Compound	Space group	Case	Method	Remark	Surface energy [J/m2]
CsBr₂	I4/mmm	(110) surface plane, t_film = 13.8 Å	HSE	-	0.07
CsRbPdSe₂	Imm2	(100) surface plane, t_film = 7.6 Å	rev-vdW-DF2	doubtful: it includes the strain energy of another functional's geometry	0.66
CrZrCN	R3m	(11-20) surface, 4.7 Å film	LDA	not the ground state; doubtful: it includes the strain energy of another functional's geometry	2.91
IrPtSi	F-43m	(110) surface, 9.9 Å film	GGA-PBEsol	-	2.31
Y₄CS₃	I4/mmm	(100) surface plane, t_film = 5.4 Å	r²SCAN	-	0.72
CsSrCl3	P4/mbm	(100) surface, 11.6 Å film	GGA-PBEsol	-	0.24
AlB2-type TaB2	P6/mmm	(10-11) surface, 16.6 Å film	GGA-PBEsol	-	1.86
Ta₂Pd	Fmmm	(001) surface plane, t_film = 12.8 Å	r2SCAN+SOC	doubtful: it includes the strain energy of another functional's geometry	3.50
Hf4GeC2Bi	P-6m2	(11-20) surface, 8.3 Å film	AM05	doubtful: it includes the strain energy of another functional's geometry	2.06
Si2C	I41/amd	(110) surface, 6.9 Å film	BLYP	doubtful: it includes the strain energy of another functional's geometry	1.66
Ta2Mn	I4/mmm	(001) surface, 9.7 Å film	MS-B86bl	doubtful: it includes the strain energy of another functional's geometry	3.20
Ni₃CuSn₃	Cm	(010) surface plane, t_film = 4.0 Å	r2SCAN+rVV10	-	1.32
In3GaPSb3	Cm	(010) surface, 8.8 Å film	GAM	doubtful: it includes the strain energy of another functional's geometry	0.32
Pd₃CuGa₂	Ibam	(010) surface plane, t_film = 13.1 Å	HSE12s	doubtful: it includes the strain energy of another functional's geometry	1.08
Na3TaS4	I-42m	(100) surface, 9.2 Å film	SevenNet-0 (machine-learned potential)	-	0.37
CuGeAsSe	R3m	(11-20) surface, 5.9 Å film	BEEF-vdW	doubtful: it includes the strain energy of another functional's geometry	0.51
SrMg5In2	Immm	(010) surface, 4.3 Å film	HSEsol	doubtful: it includes the strain energy of another functional's geometry	0.69
La₂PdCuGe₂	P6̄m2	(112̄0) surface plane, t_film = 6.4 Å	GGA-PBEsol	-	1.36
CsNa2Bi	P-3m1	(10-11) surface, 8.9 Å film	PET-OMAD-S (machine-learned potential)	-	0.29
TiSiSb	P4/nmm	(100) surface plane, t_film = 7.2 Å	r2SCAN+D3(BJ)-ATM	-	1.66
Ag₂CdSiTe₄	I4̄2m	(100) surface plane, t_film = 9.4 Å	r²SCAN	-	0.50
HfTa4Si3	I4/mcm	(101) surface, 9.0 Å film	r2SCAN+SOC	doubtful: it includes the strain energy of another functional's geometry	2.06
Pb₂STe	C2/m	(001) surface plane, t_film = 7.2 Å	LDA	doubtful: it includes the strain energy of another functional's geometry	0.50
CaRh₂GaSi	P4/nmm	(100) surface plane, t_film = 8.2 Å	r²SCAN	-	1.43